rock salt lead(II) sulfide, As_i center / DFT-HSE06 (remark: a lower state may be missing; the guest may have taken a host atom's site; a further charge may be stable; this method missed its lab check) / highest stable charge q 3 e